crystal, symmetry, case, method, remark, result
HfZrO4, P21/m, -0.5% biaxial strain in the (010) plane, PBE, -, longest distance from Hf to its first shell of neighbours 2.070 Å; strain normal to the (010) plane 0.396 %
Hf2AlTiC4, Pmmm, -0.5% uniaxial strain along [100], LDA, -, longest distance from Hf to its first shell of neighbours 2.240 Å; mean transverse strain 0.122 %
ordered Hf₀.₄Ti₀.₆N, "C2/m, monoclinic", [001] axis strained uniaxially by +0.75%, r²SCAN, -, longest distance from Hf to its first shell of neighbours 2.262 Å; mean transverse strain -0.193 %
ordered Hf₀.₂₅Ti₀.₇₅Si₂, "C222, orthorhombic", "(001) biaxial strain, ε = -1%", PBEsol, -, longest distance from Hf to its first shell of neighbours 2.803 Å; strain normal to the (001) plane 0.409 %
HfTi₅N₆, "P2/m, monoclinic", "(001) biaxial strain, ε = -3.6%", PBEsol, -, longest distance from Hf to its first shell of neighbours 2.156 Å; strain normal to the (001) plane 2.797 %
Hf₂VCN₂, "Imm2, orthorhombic", "(010) biaxial strain, ε = -3%", r²SCAN, not the ground state; doubtful, longest distance from Hf to its first shell of neighbours 2.263 Å; strain normal to the (010) plane 1.508 %
m-HfO₂, -, "(001) biaxial strain, ε = +0.75%", PBE, -, longest distance from Hf to its first shell of neighbours 2.269 Å; strain normal to the (001) plane -0.659 %
SrSc2HfO6, Imm2, -1.5% biaxial strain in the (001) plane, PBEsol, -, longest distance from Hf to its first shell of neighbours 2.076 Å; strain normal to the (001) plane 1.095 %
HfTa₃Si₄, "Pmma, orthorhombic", 1.5 GPa, LDA, -, longest distance from Hf to its first shell of neighbours 3.011 Å; change in volume -0.873 %
HfGeO4, Pmn21, +0.8% biaxial strain in the (001) plane, PBEsol, -, longest distance from Hf to its first shell of neighbours 2.088 Å; strain normal to the (001) plane -1.223 %
ordered Hf₀.₅Zr₀.₅N, "Pmmn, orthorhombic", "(001) biaxial strain, ε = -1%", r²SCAN, -, longest distance from Hf to its first shell of neighbours 2.249 Å; strain normal to the (001) plane 0.528 %
Hf₂NiCu, "Amm2, orthorhombic", "(010) biaxial strain, ε = +0.8%", PBEsol, -, longest distance from Hf to its first shell of neighbours 2.757 Å
ordered Hf₀.₂₅Zr₀.₅Ti₀.₂₅O₂, "C222, orthorhombic", [100] axis strained uniaxially by -2%, r²SCAN, -, longest distance from Hf to its first shell of neighbours 2.080 Å; mean transverse strain 0.838 %
Hf2ZrTiSi4, Pm, +0.75% biaxial strain in the (100) plane, PBEsol, -, longest distance from Hf to its first shell of neighbours 2.911 Å; strain normal to the (100) plane -0.393 %
ordered HfSn₀.₅Ge₀.₅O₄, "Immm, orthorhombic", "(100) biaxial strain, ε = +0.5%", r²SCAN, -, longest distance from Hf to its first shell of neighbours 2.109 Å; strain normal to the (100) plane -0.305 %
ordered Hf₀.₅Zr₀.₂₅Ti₀.₂₅N, "Cm, monoclinic", "(010) biaxial strain, ε = -1.5%", PBEsol, -, longest distance from Hf to its first shell of neighbours 2.238 Å; strain normal to the (010) plane 1.074 %
Hf₂VN₃, "P2/m, monoclinic", "(001) biaxial strain, ε = -2.4%", PBEsol, -, longest distance from Hf to its first shell of neighbours 2.231 Å; strain normal to the (001) plane 2.013 %
Sr2HfTiO6, Amm2, -2% biaxial strain in the (001) plane, PBE, -, longest distance from Hf to its first shell of neighbours 2.073 Å; strain normal to the (001) plane 1.553 %
Hf₃SnO₈, "Pmm2, orthorhombic", [100] axis strained uniaxially by -2%, PBE, -, longest distance from Hf to its first shell of neighbours 2.095 Å; mean transverse strain 0.819 %
ordered Hf₀.₅Ti₀.₅O₂, "C2/m, monoclinic", [010] axis strained uniaxially by +3%, PBEsol, -, longest distance from Hf to its first shell of neighbours 2.134 Å; mean transverse strain -0.955 %
HfGeSi2O8, Pm, +1.5% biaxial strain in the (010) plane, PBEsol, -, longest distance from Hf to its first shell of neighbours 2.134 Å; strain normal to the (010) plane -0.899 %
ordered Hf₀.₂₅Zr₀.₇₅N, "C2/m, monoclinic", [100] axis strained uniaxially by -1.2%, PBEsol, -, longest distance from Hf to its first shell of neighbours 2.261 Å; mean transverse strain 0.324 %
HfMoP₂, "Imm2, orthorhombic", -, PBE, -, longest distance from Hf to its first shell of neighbours 2.614 Å
HfGe₂SiO₈, "Cmmm, orthorhombic", [010] axis strained uniaxially by +2.4%, PBEsol, -, longest distance from Hf to its first shell of neighbours 2.087 Å; mean transverse strain -0.171 %